Simulation summary

Calculations on Y3CTe in #63 with DFT (PBEsol) yield a volume per atom of 22.6 A^3/atom.
With DFT (r2SCAN), we obtain for a fluorine-for-oxygen substitution (F_O) (site 4 of 4) in Ba2Nb5O9 in #123 (site fraction 1/18) a DOS near E_F (about ±0.4 eV) of 0.232 states/eV per atom.
With MACE-MPA-0 (machine-learned potential), we obtain for Nb8Ir(100) in #139 (14.5 Å thick film) a surface energy σ of 2.37 J/m2.
With r2SCAN-L, we obtain for a neutral scandium antisite on the platinum site (Sc_Pt) (14-fold site) in Mg2Sc2Pt3 in #166 (vs. pure elements, 49 atoms/cell) (remark: doubtful: it includes the strain energy of another functional's geometry) an E_form of 2.09 eV.
With hybrid DFT (HSE06), we obtain for the (010) surface of GaAl2As3 in Pmn21 (12.1 Å film) an electron affinity χ of 4.01 eV.
Calculations on SrYPt2P2 in P-3m1 with OFR2 (remark: doubtful: it includes the strain energy of another functional's geometry) yield an enthalpy of formation of -1.31 eV per atom.
With DFT (r2SCAN), we obtain for Sr2Cu in #140 a DOS near E_F (about ±0.4 eV) of 0.776 states/eV per atom.
With hybrid DFT (HSE06), we obtain for ThAsS(101) in #129 (3.6 Å thick film) a work function Φ of 3.67 eV.